{"compound": "reaction SiCl₂OCH(CH₃)₂* → CH₃CH(CH₃)O* + SiCl₂* on Si/Ti-terminated C54-TiSi₂(131) (axes a < b < c)", "method": "harmonic transition-state theory on rev-vdW-DF2", "remark": "this method missed its lab check on barriers; the saddle has no imaginary mode on a rigid slab; the barrier may be too low, as DFT didn't follow the whole path", "log10 of the forward rate constant in s⁻¹ (200 °C)": 7.4, "log10 of the forward rate constant in s⁻¹ (300 °C)": 8.4, "log10 of the forward rate constant in s⁻¹ (400 °C)": 9.1, "log10 of the backward rate constant in s⁻¹ (300 °C, per site at unit coverages)": 2.4}
{"compound": "the reaction Ru(CH2CHCHCH2)(PhEt)* + O* → Ru(cyclo[C(CHCH3)CHCHCHCHCH])(CH2CHCHCH2)* + OH* on Ru(0001) precovered with 5.0 O per nm²", "system": "1.59 nm² cell, PhEt: ethylbenzene", "method": "harmonic transition-state theory on r2SCAN+rVV10//rev-vdW-DF2", "remark": "the same calculation in rev-vdW-DF2 missed its lab check on clean surfaces' barriers; a pose with a barely broken bond is lower; an adsorbed state may be short-lived; may be too fast, as any rise to the separated fragments isn't counted", "log10 of the forward rate constant in s⁻¹ (200 °C, per site at unit coverages)": 2.0, "log10 of the forward rate constant in s⁻¹ (300 °C, per site at unit coverages)": 3.9, "log10 of the forward rate constant in s⁻¹ (400 °C, per site at unit coverages)": 5.3}
{"compound": "MoF₅* → MoF₄* + F* on Mo(110) precovered with 10.7 O/nm²", "system": "cell cross-section 1.12 nm^2", "method": "harmonic transition-state theory on rev-vdW-DF2", "remark": "this method missed its lab check on clean surfaces' barriers; the layer rearranges into a higher form than its reference, and a lower one may exist; an adsorbed state may be short-lived; it may split as it lands; the layer has a lower arrangement that the search missed; the barrier may be too high, as the path starts above the reactants' lowest state; may be too fast, as any rise to the separated fragments isn't counted", "log10 of the forward rate constant in s⁻¹ (200 °C)": 1.9, "log10 of the forward rate constant in s⁻¹ (300 °C)": 3.8, "log10 of the forward rate constant in s⁻¹ (400 °C)": 5.1}
{"compound": "SiHN(C(CH₃)(NCH₃))(CH₃)(ads) → Me-amd(ads) + SiH(ads) on NiSi(010) with Ni/Si termination (axes b < a < c)", "system": "Me-amd: N,N'-dimethylacetamidinate", "method": "harmonic transition-state theory on RPBE//rev-vdW-DF2", "log10 of the forward rate constant in s⁻¹ (200 °C)": 10.2, "log10 of the forward rate constant in s⁻¹ (300 °C)": 10.7, "log10 of the forward rate constant in s⁻¹ (400 °C)": 11.1, "log10 of the backward rate constant in s⁻¹ (300 °C, per site at unit coverages)": 1.3}
{"compound": "the reaction CH3CNC(CH2)CH2* → CH3CNC(CH)CH2* + H* on Al/Cu-terminated θ-CuAl2(101)", "method": "harmonic transition-state theory on r2SCAN+rVV10//rev-vdW-DF2", "remark": "the same calculation in rev-vdW-DF2 missed its lab check on barriers; the surface itself rearranges", "log10 of the forward rate constant in s⁻¹ (200 °C)": -2.3, "log10 of the forward rate constant in s⁻¹ (300 °C)": 0.3, "log10 of the forward rate constant in s⁻¹ (400 °C)": 2.2, "log10 of the backward rate constant in s⁻¹ (300 °C, per site at unit coverages)": 4.6}
{"compound": "the reaction Pt(CH3)2(CO)2* → Pt(CH3)2(CO)* + CO* on Si-terminated PtSi(011) (axes b < a < c) precovered with 2.5 H per nm²", "system": "1.58 nm² cell", "method": "harmonic transition-state theory on RPBE//rev-vdW-DF2", "remark": "it may split as it lands; only an estimate, as no saddle converged; may be too fast, as any rise to the separated fragments isn't counted", "log10 of the forward rate constant in s⁻¹ (200 °C)": 7.4, "log10 of the forward rate constant in s⁻¹ (300 °C)": 8.3, "log10 of the forward rate constant in s⁻¹ (400 °C)": 8.9}
{"compound": "the reaction Si2H6* → 2 SiH3* on Co/Si-terminated CoSi(100) precovered with 2.6 acac per nm²", "system": "1.56 nm² cell, acac: acetylacetonate", "method": "harmonic transition-state theory on rev-vdW-DF2", "remark": "this method missed its lab check on clean surfaces' barriers; the surface itself rearranges; the layer rearranges into a higher form than its reference, and a lower one may exist; it may split as it lands; the barrier may be too high, as the path starts above the reactants' lowest state", "log10 of the forward rate constant in s⁻¹ (200 °C)": -0.8, "log10 of the forward rate constant in s⁻¹ (300 °C)": 1.6, "log10 of the forward rate constant in s⁻¹ (400 °C)": 3.3}
{"compound": "reaction Al(Me-amd)(CH3)* → Al(Me-amd)* + CH3* on Al-terminated NiAl(100)", "system": "Me-amd: N,N'-dimethylacetamidinate", "method": "harmonic transition-state theory on rev-vdW-DF2", "remark": "this method missed its lab check on barriers; the barrier may be too low, as DFT didn't follow the whole path", "log10 of the forward rate constant in s⁻¹ (200 °C)": 1.6, "log10 of the forward rate constant in s⁻¹ (300 °C)": 3.4, "log10 of the forward rate constant in s⁻¹ (400 °C)": 4.7, "log10 of the backward rate constant in s⁻¹ (300 °C, per site at unit coverages)": 3.0}
{"compound": "decomposition of adsorbed SiOC(CH₃)(CHC(CH₃)(O)) to adsorbed acetylacetonate and adsorbed atomic silicon on the (100) surface of iridium", "system": "acac: acetylacetonate", "method": "harmonic transition-state theory on r2SCAN+rVV10//rev-vdW-DF2", "remark": "the same calculation in rev-vdW-DF2 missed its lab check on barriers; the barrier may be too low, as DFT didn't follow the whole path", "log10 of the forward rate constant in s⁻¹ (200 °C)": 6.3, "log10 of the forward rate constant in s⁻¹ (300 °C)": 7.4, "log10 of the forward rate constant in s⁻¹ (400 °C)": 8.2, "log10 of the backward rate constant in s⁻¹ (300 °C, per site at unit coverages)": 5.0}
{"compound": "the reaction cyclo[CCCHCHCHCH]* → cyclo[CCCCHCHCH]* + H* on Si-terminated tetragonal WSi2(112) precovered with 14.5 Si per nm²", "system": "1.24 nm² cell", "method": "harmonic transition-state theory on r2SCAN+rVV10//rev-vdW-DF2", "remark": "the same calculation in rev-vdW-DF2 missed its lab check on clean surfaces' barriers; the surface itself rearranges; an adsorbed state may be short-lived; the barrier may be far too high, as the path may not begin at the reactant's lowest pose; the search may have missed a lower arrangement of the layer", "log10 of the forward rate constant in s⁻¹ (200 °C)": -10.9, "log10 of the forward rate constant in s⁻¹ (300 °C)": -6.8, "log10 of the forward rate constant in s⁻¹ (400 °C)": -3.9}
{"compound": "decomposition of SiHI₂* into SiI₂* and H* over the Mo/Si-terminated (110) facet of MoSi₂ in its tetragonal phase", "method": "harmonic transition-state theory on rev-vdW-DF2", "remark": "this method missed its lab check on barriers", "log10 of the forward rate constant in s⁻¹ (200 °C)": 4.7, "log10 of the forward rate constant in s⁻¹ (300 °C)": 6.2, "log10 of the forward rate constant in s⁻¹ (400 °C)": 7.3, "log10 of the backward rate constant in s⁻¹ (300 °C, per site at unit coverages)": 7.2}
{"compound": "reaction of adsorbed Al(CH₃)₂ with adsorbed NiCl₂ to form adsorbed Al(CH₃)₂Cl and NiCl on Ni(111)", "method": "harmonic transition-state theory on optB88-vdW//rev-vdW-DF2", "remark": "the same calculation in rev-vdW-DF2 missed its lab check on barriers; only an estimate, as no saddle converged", "log10 of the forward rate constant in s⁻¹ (200 °C, per site at unit coverages)": 8.7, "log10 of the forward rate constant in s⁻¹ (300 °C, per site at unit coverages)": 9.3, "log10 of the forward rate constant in s⁻¹ (400 °C, per site at unit coverages)": 9.8}
{"compound": "Rh(CH₂CHCH₂)(CO)₂* + O* → Rh(CH₂CHCH)(CO)₂* + OH* over Rh(111) at an O precoverage of 7.9 per nm²", "system": "cell cross-section 1.01 nm^2", "method": "harmonic transition-state theory on optB88-vdW//rev-vdW-DF2", "remark": "the same calculation in rev-vdW-DF2 missed its lab check on clean surfaces' barriers; the layer rearranges into a higher form than its reference, and a lower one may exist; the search may have missed a lower arrangement of the layer; may be too fast, as any rise to the separated fragments isn't counted", "log10 of the forward rate constant in s⁻¹ (200 °C, per site at unit coverages)": -3.4, "log10 of the forward rate constant in s⁻¹ (300 °C, per site at unit coverages)": -0.5, "log10 of the forward rate constant in s⁻¹ (400 °C, per site at unit coverages)": 1.5}
{"compound": "dissociation of adsorbed CH₃F into adsorbed CH₃ and adsorbed F on the Si-terminated (021) surface of ZrSi₂ (c < a < b setting)", "method": "harmonic transition-state theory on rev-vdW-DF2", "remark": "this method missed its lab check on barriers; a structure isn't fully relaxed", "log10 of the forward rate constant in s⁻¹ (200 °C)": 5.9, "log10 of the forward rate constant in s⁻¹ (300 °C)": 7.2, "log10 of the forward rate constant in s⁻¹ (400 °C)": 8.2, "log10 of the backward rate constant in s⁻¹ (300 °C, per site at unit coverages)": -15.3, "log10 of the reaction probability per collision from the gas (300 °C)": -5.4}
{"compound": "the reaction Si2Cl6* → 2 SiCl3* on Si-terminated NiSi2(111) precovered with 7.8 Cl per nm²", "system": "1.15 nm² cell", "method": "harmonic transition-state theory on r2SCAN+rVV10//rev-vdW-DF2", "remark": "the same calculation in rev-vdW-DF2 missed its lab check on clean surfaces' barriers; only an estimate, as no saddle converged; may be too fast, as any rise to the separated fragments isn't counted", "log10 of the forward rate constant in s⁻¹ (200 °C)": -17.9, "log10 of the forward rate constant in s⁻¹ (300 °C)": -12.3, "log10 of the forward rate constant in s⁻¹ (400 °C)": -8.3, "log10 of the reaction probability per collision from the gas (300 °C, if the layer doesn't block it)": -26.5}
{"compound": "elementary step C₂H₂* → CHC* + H* on the Al/Cu-terminated η2-CuAl(001) surface, with cell axes ordered b < c < a", "method": "harmonic transition-state theory on rev-vdW-DF2", "remark": "this method missed its lab check on barriers", "log10 of the forward rate constant in s⁻¹ (200 °C)": -2.2, "log10 of the forward rate constant in s⁻¹ (300 °C)": 0.5, "log10 of the forward rate constant in s⁻¹ (400 °C)": 2.3, "log10 of the backward rate constant in s⁻¹ (300 °C, per site at unit coverages)": 6.6, "log10 of the reaction probability per collision from the gas (300 °C)": 0.0}
{"compound": "TiBr₄(a) → TiBr₃(a) + Br(a) on Al-terminated Al₃Ti(110) predosed to a coverage of 17.1 H atoms/nm²", "system": "cell cross-section 1.4 nm^2", "method": "harmonic transition-state theory on rev-vdW-DF2", "remark": "this method missed its lab check on clean surfaces' barriers; the layer rearranges into a higher form than its reference, and a lower one may exist; the search may have missed a lower arrangement of the layer; may be too fast, as any rise to the separated fragments isn't counted", "log10 of the forward rate constant in s⁻¹ (200 °C)": 6.3, "log10 of the forward rate constant in s⁻¹ (300 °C)": 7.4, "log10 of the forward rate constant in s⁻¹ (400 °C)": 8.2}
{"compound": "dissociation of adsorbed Ta(CH₃)₃Cl₂ into adsorbed Ta(CH₃)₂Cl₂ and CH₃ on Si-terminated TaSi₂(101̄2) with 17.7 preadsorbed Ta atoms per nm²", "system": "cell cross-section 1.53 nm^2", "method": "harmonic transition-state theory on r2SCAN+rVV10//rev-vdW-DF2", "remark": "the same calculation in rev-vdW-DF2 missed its lab check on clean surfaces' barriers; the surface itself rearranges; it may split as it lands; the layer has a lower arrangement that the search missed; the saddle is mainly another motion than the bond's breaking; may be too fast, as any rise to the separated fragments isn't counted", "log10 of the forward rate constant in s⁻¹ (200 °C)": 9.4, "log10 of the forward rate constant in s⁻¹ (300 °C)": 10.1, "log10 of the forward rate constant in s⁻¹ (400 °C)": 10.7}
{"compound": "reaction Mo(CH3C(CH2)(CH3)N)((CH3)3CN)(N(CH3)2)2* → Mo((CH3)3CN)(N(CH3)2)2* + CH3C(CH2)(CH3)N* on Mo/N-terminated β-Mo2N(001)", "method": "harmonic transition-state theory on r2SCAN+rVV10//rev-vdW-DF2", "remark": "the same calculation in rev-vdW-DF2 missed its lab check on barriers", "log10 of the forward rate constant in s⁻¹ (200 °C)": -0.6, "log10 of the forward rate constant in s⁻¹ (300 °C)": 1.7, "log10 of the forward rate constant in s⁻¹ (400 °C)": 3.4, "log10 of the backward rate constant in s⁻¹ (300 °C, per site at unit coverages)": 0.7}
{"compound": "reaction Co(tmeda)Cl2* → Co(CH3N(CH3)CH2CHN(CH3)CH3)Cl2* + H* on Si-terminated CoSi2(111) precovered with 6.1 I per nm²", "system": "1.49 nm² cell, tmeda: tetramethylethylenediamine", "method": "harmonic transition-state theory on RPBE//rev-vdW-DF2", "remark": "an adsorbed state may be short-lived; the barrier may be too high, as the path starts above the reactants' lowest state; the layer rearranges into a higher form than its reference, and a lower one may exist; the search may have missed a lower arrangement of the layer; may be too fast, as any rise to the separated fragments isn't counted; the reactant is unbound in this method, so this means little", "log10 of the forward rate constant in s⁻¹ (200 °C)": -23.4, "log10 of the forward rate constant in s⁻¹ (300 °C)": -17.0, "log10 of the forward rate constant in s⁻¹ (400 °C)": -12.5}
{"compound": "the reaction Zr(cyclo[C(CH2)CHCHCHCH])* → Zr* + cyclo[C(CH2)CHCHCHCH]* on Al-terminated D023-ZrAl3(110)", "method": "harmonic transition-state theory on r2SCAN+rVV10//rev-vdW-DF2", "remark": "the same calculation in rev-vdW-DF2 missed its lab check on barriers; a much lower path may exist", "log10 of the forward rate constant in s⁻¹ (200 °C)": -16.2, "log10 of the forward rate constant in s⁻¹ (300 °C)": -11.2, "log10 of the forward rate constant in s⁻¹ (400 °C)": -7.6, "log10 of the backward rate constant in s⁻¹ (300 °C, per site at unit coverages)": 6.4}
{"compound": "elementary step CoH(PF₃)₄* + * → Co(PF₃)₄* + H* on Co(0001)", "method": "harmonic transition-state theory on rev-vdW-DF2", "remark": "this method missed its lab check on barriers; it probably has a faster way to split", "log10 of the forward rate constant in s⁻¹ (200 °C)": 10.6, "log10 of the forward rate constant in s⁻¹ (300 °C)": 11.0, "log10 of the forward rate constant in s⁻¹ (400 °C)": 11.3, "log10 of the backward rate constant in s⁻¹ (300 °C, per site at unit coverages)": 5.7, "log10 of the reaction probability per collision from the gas (300 °C)": -2.1}
{"compound": "reaction Ru(tmm)(CO)3* → Ru(CO)3* + tmm* on Al-terminated RuAl(100) precovered with 14.9 Al per nm²", "system": "1.61 nm² cell, tmm: trimethylenemethane", "method": "harmonic transition-state theory on r2SCAN+rVV10//rev-vdW-DF2", "remark": "the same calculation in rev-vdW-DF2 missed its lab check on clean surfaces' barriers; the surface itself rearranges; an adsorbed state may be short-lived; the barrier may be far too high, as the path may not begin at the reactant's lowest pose; the layer is metastable; the path may rise further; only an estimate, as no saddle converged; may be too fast, as any rise to the separated fragments isn't counted", "log10 of the forward rate constant in s⁻¹ (200 °C)": 1.0, "log10 of the forward rate constant in s⁻¹ (300 °C)": 3.2, "log10 of the forward rate constant in s⁻¹ (400 °C)": 4.7}
{"compound": "reaction Hf(cyclo[CCHCHCHCH])(N(CH3)2)3* → Hf(N(CH3)2)3* + cyclo[CCHCHCHCH]* on Si-terminated HfSi(210) (axes b < c < a)", "method": "harmonic transition-state theory on RPBE//rev-vdW-DF2", "remark": "an adsorbate's ring lies on the surface, and has nearly left its metal", "log10 of the forward rate constant in s⁻¹ (200 °C)": 1.0, "log10 of the forward rate constant in s⁻¹ (300 °C)": 2.9, "log10 of the forward rate constant in s⁻¹ (400 °C)": 4.2}